First-principles data

RPBE run on P substituting for Cu at the (211) twin boundary in θ-CuAl2, one solute atom per 0.74 nm² (remark: not checked against measurements) finished: minimum segregation energy over all sites, relative to a substitutional site in bulk CuAl₂ (negative if bound) = -0.21 eV